Computed values

VB2 (R-3m) by HSE06 (remark: without LO-TO splitting) → highest Γ-point phonon frequency 1000 cm^-1
SrAg2Sn3 (P6/mmm) by BLYP → average DOS within approximately ±0.2 eV of the Fermi level 0.442 states/eV per atom
Ta3Pd (Pm-3n) by HSE06 → bulk modulus 222 GPa
YFe2GeSi (I4mm) by HSE06 → average DOS within approximately ±0.2 eV of the Fermi level 0.242 states/eV per atom, degree of spin polarisation around E_F 31.68 %, maximum site-projected spin moment 1.576 Bohr magnetons